a-InGaZnO4 (low density, 4.75 g/cc), O atom (bonded to 3 In and 1 Ga; 3.05 Å from the defect) at interstitial H (charge -1; as a hydroxyl; nearest metals Ga at 2.4 Å, Zn at 2.5 Å, In at 2.5 Å, Zn at 3.0 Å and In at 3.0 Å)
functional: r²SCAN
remark: not checked against measurements; a learned potential made the glass; it may ionize in a larger cell; metals trap two of the electrons, and in HSE06 such forms are almost never as stable as charge +1; without the cell's charged background, about 0.2 eV higher per unit of positive charge; with the core hole its sign may differ
ΔE_B(O 1s, initial state) with respect to the pristine-film O average: 0.48 eV
O 1s binding energy shift in the initial-state approximation, relative to the same atom without the defect: 0.15 eV

amorphous In-Zn oxide (In:Zn = 1:2), O atom (bonded to 3 In and 1 Zn; 3.26 Å from the defect) at an O vacancy (charge +2; the missing O was bonded to 3 In and 1 Zn; nearest metals In at 2.3 Å, Zn at 2.5 Å, In at 2.7 Å, In at 3.2 Å and In at 3.3 Å)
functional: r²SCAN
remark: not checked against measurements; a learned potential made the glass; without the cell's charged background, about 0.2 eV higher per unit of positive charge; with the core hole its sign may differ
ΔE_B(O 1s, initial state) with respect to the pristine-film O average: 0.60 eV
O 1s binding energy shift in the initial-state approximation, relative to the same atom without the defect: 0.43 eV

amorphous In-Zn-O with In:Zn = 1:3, O atom (bonded to 1 In and 3 Zn; 3.53 Å from the defect) at an O vacancy holding two H (charge +2; as one H on metal and a hydroxyl; the missing O was bonded to 2 In and 2 Zn; nearest metals Zn at 1.8 Å, Zn at 2.3 Å, In at 2.5 Å, In at 2.6 Å and Zn at 2.8 Å)
functional: r²SCAN
remark: not checked against measurements; a learned potential made the glass; without the cell's charged background, about 0.2 eV higher per unit of positive charge; with the core hole its sign may differ
ΔE_B(O 1s, initial state) with respect to the pristine-film O average: -0.20 eV
O 1s binding energy shift in the initial-state approximation, relative to the same atom without the defect: -0.06 eV

amorphous Ga-Zn oxide (Ga:Zn = 2:1), O atom (bonded to 3 Ga; 3.11 Å from the defect) at interstitial H (charge -1; as a hydroxyl; nearest metals Ga at 2.5 Å, Ga at 2.5 Å, Zn at 2.9 Å, Ga at 3.0 Å and Ga at 3.2 Å)
functional: r²SCAN
remark: not checked against measurements; a learned potential made the glass; metals trap two of the electrons, and in HSE06 such forms are almost never as stable as charge +1; includes a lasting rearrangement of the glass; without the cell's charged background, about 0.2 eV higher per unit of positive charge; with the core hole its sign may differ
ΔE_B(O 1s, initial state) with respect to the pristine-film O average: 0.14 eV
O 1s binding energy shift in the initial-state approximation, relative to the same atom without the defect: -0.71 eV

amorphous In-Ga-Zn oxide (In:Ga:Zn = 4:2:3), O atom (bonded to 2 In and 1 Ga; to 2 In and 2 Ga without the defect; 3.03 Å from the defect) at an O vacancy holding one H (charge +1; as H on metal; the missing O was bonded to 1 In, 1 Ga and 1 Zn; nearest metals Ga at 2.0 Å, Zn at 2.0 Å, In at 2.2 Å, In at 3.2 Å and In at 3.3 Å)
functional: r²SCAN
remark: not checked against measurements; a learned potential made the glass; includes a lasting rearrangement of the glass; without the cell's charged background, about 0.2 eV higher per unit of positive charge; with the core hole its sign may differ
ΔE_B(O 1s, initial state) with respect to the pristine-film O average: 0.20 eV
O 1s binding energy shift in the initial-state approximation, relative to the same atom without the defect: -0.35 eV

In-Ga-Zn oxide (amorphous, 10:1:1 metal atomic ratio), O atom (bonded to 1 In, 1 Ga and 1 Zn; 3.46 Å from the defect) at interstitial H (charge -1; as H on metal; nearest metals In at 2.0 Å, In at 2.0 Å, In at 2.5 Å, In at 3.0 Å and Zn at 3.1 Å)
functional: r²SCAN
remark: not checked against measurements; a learned potential made the glass; usually not the lowest form at this charge; without the cell's charged background, about 0.2 eV higher per unit of positive charge; with the core hole its sign may differ
ΔE_B(O 1s, initial state) with respect to the pristine-film O average: -0.12 eV
O 1s binding energy shift in the initial-state approximation, relative to the same atom without the defect: -0.01 eV